Simulation summary

1. BaSeF6 (R-3m): r2SCAN+SOC valence-band spin splitting 0.00 meV, VB spin-splitting coefficient α 0.00 eV Å, spin splitting ΔCB 0.00 meV, conduction band spin splitting parameter αc 0.00 eV Å
2. Rb3TaTe2S2 (Fmm2): r2SCAN+SOC valence-band spin splitting 13 meV, VB spin-splitting coefficient α 0.07 eV Å, spin splitting ΔCB 10 meV, conduction band spin splitting parameter αc 0.24 eV Å
3. CH6BeCl3P (Pc): r2SCAN+SOC valence-band spin splitting 1 meV, spin splitting ΔCB 0.00 meV
4. Na2KCsI4 (P2/m): r2SCAN+SOC valence-band spin splitting 0.00 meV, VB spin-splitting coefficient α 0.00 eV Å, spin splitting ΔCB 0.00 meV, conduction band spin splitting parameter αc 0.00 eV Å
5. ZnNbO3F (C2/m): r2SCAN+SOC valence-band spin splitting 0.00 meV, VB spin-splitting coefficient α 0.00 eV Å, spin splitting ΔCB 0.00 meV, conduction band spin splitting parameter αc 0.00 eV Å
6. BiCdK2H (P21/m): r2SCAN+SOC valence-band spin splitting 0.00 meV, VB spin-splitting coefficient α 0.00 eV Å, spin splitting ΔCB 0.00 meV, conduction band spin splitting parameter αc 0.00 eV Å
7. HgPbF6 (R-3): r2SCAN+SOC valence-band spin splitting 0.00 meV, VB spin-splitting coefficient α 0.00 eV Å, spin splitting ΔCB 0.00 meV, conduction band spin splitting parameter αc 0.00 eV Å
8. SnCdRb2O4 (I-4): r2SCAN+SOC valence-band spin splitting 0.00 meV, spin splitting ΔCB 0.00 meV
9. C10H18OS4 (P21): r2SCAN+SOC valence-band spin splitting 0.00 meV, spin splitting ΔCB 0.00 meV
10. Na2PdN4O8 (Pna21): r2SCAN+SOC valence-band spin splitting 0.00 meV, spin splitting ΔCB 0.00 meV
11. α-magnesium pyrophosphate (P21/c): r2SCAN+SOC valence-band spin splitting 0.00 meV, VB spin-splitting coefficient α 0.00 eV Å, spin splitting ΔCB 0.00 meV, conduction band spin splitting parameter αc 0.00 eV Å
12. α-Tl2TeO3 (Pban): r2SCAN+SOC valence-band spin splitting 0.00 meV, VB spin-splitting coefficient α 0.00 eV Å, spin splitting ΔCB 0.00 meV, conduction band spin splitting parameter αc 0.00 eV Å
13. C14H14Cl2Zr (C2/c): r2SCAN+SOC valence-band spin splitting 0.00 meV, VB spin-splitting coefficient α 0.00 eV Å, spin splitting ΔCB 0.00 meV, conduction band spin splitting parameter αc 0.00 eV Å
14. Rb2Li2P2Se6 (C2/m): r2SCAN+SOC valence-band spin splitting 0.00 meV, VB spin-splitting coefficient α 0.00 eV Å, spin splitting ΔCB 0.00 meV, conduction band spin splitting parameter αc 0.00 eV Å
15. Cs3InO3 (P21/c): r2SCAN+SOC valence-band spin splitting 0.00 meV, VB spin-splitting coefficient α 0.00 eV Å, spin splitting ΔCB 0.00 meV, conduction band spin splitting parameter αc 0.00 eV Å
16. Cs2(O2)F6 (P1): r2SCAN+SOC valence-band spin splitting 0.00 meV, spin splitting ΔCB 0.00 meV
17. CaInTaO5 (C2/c): r2SCAN+SOC valence-band spin splitting 0.00 meV, VB spin-splitting coefficient α 0.00 eV Å, spin splitting ΔCB 0.00 meV, conduction band spin splitting parameter αc 0.00 eV Å
18. AuCoO2 (P63/mmc): r2SCAN+SOC valence-band spin splitting 0.00 meV, VB spin-splitting coefficient α 0.00 eV Å, spin splitting ΔCB 0.00 meV, conduction band spin splitting parameter αc 0.00 eV Å
19. C10H12F2O2S (P21): r2SCAN+SOC valence-band spin splitting 0.00 meV, spin splitting ΔCB 0.00 meV
20. AgSbSe (Pnma): r2SCAN+SOC valence-band spin splitting 0.00 meV, VB spin-splitting coefficient α 0.00 eV Å, spin splitting ΔCB 0.00 meV, conduction band spin splitting parameter αc 0.00 eV Å
21. SnBaLi2Te4 (I-42m): r2SCAN+SOC valence-band spin splitting 2 meV, VB spin-splitting coefficient α 0.11 eV Å, spin splitting ΔCB 0.00 meV
22. zinc hydrazinecarboxylate (ZnC2O4N4H6) (Pc): r2SCAN+SOC valence-band spin splitting 0.00 meV, spin splitting ΔCB 0.00 meV
23. C12H11CdN5O6 (P-1): r2SCAN+SOC valence-band spin splitting 0.00 meV, VB spin-splitting coefficient α 0.00 eV Å, spin splitting ΔCB 0.00 meV, conduction band spin splitting parameter αc 0.00 eV Å
24. Rb2SrCuCl5 (Cmc21): r2SCAN+SOC valence-band spin splitting 12 meV, VB spin-splitting coefficient α 0.14 eV Å, spin splitting ΔCB 0.00 meV
25. K5BrCl4 (C2/m): r2SCAN+SOC valence-band spin splitting 0.00 meV, VB spin-splitting coefficient α 0.00 eV Å, spin splitting ΔCB 0.00 meV, conduction band spin splitting parameter αc 0.00 eV Å
26. C16H11NO2 (P-1): r2SCAN+SOC valence-band spin splitting 0.00 meV, VB spin-splitting coefficient α 0.00 eV Å, spin splitting ΔCB 0.00 meV, conduction band spin splitting parameter αc 0.00 eV Å
27. Mg2AgCs2F7 (I4/mmm): r2SCAN+SOC valence-band spin splitting 0.00 meV, VB spin-splitting coefficient α 0.00 eV Å, spin splitting ΔCB 0.00 meV, conduction band spin splitting parameter αc 0.00 eV Å
28. schuetteite (basic mercuric sulfate) (P31): r2SCAN+SOC valence-band spin splitting 9 meV, VB spin-splitting coefficient α 0.14 eV Å, spin splitting ΔCB 0.00 meV
29. Ag2SrTeSe (P3m1): r2SCAN+SOC valence-band spin splitting 0.00 meV, spin splitting ΔCB 0.00 meV
30. Cs3RbH4 (I4/mmm): r2SCAN+SOC valence-band spin splitting 0.00 meV, VB spin-splitting coefficient α 0.00 eV Å, spin splitting ΔCB 0.00 meV, conduction band spin splitting parameter αc 0.00 eV Å
31. cesium pentafluorotellurate(IV) (CsTeF5) (Pnma): r2SCAN+SOC valence-band spin splitting 0.00 meV, VB spin-splitting coefficient α 0.00 eV Å, spin splitting ΔCB 0.00 meV, conduction band spin splitting parameter αc 0.00 eV Å
32. YbAtF (P4/nmm): r2SCAN+SOC valence-band spin splitting 0.00 meV, VB spin-splitting coefficient α 0.00 eV Å, spin splitting ΔCB 0.00 meV, conduction band spin splitting parameter αc 0.00 eV Å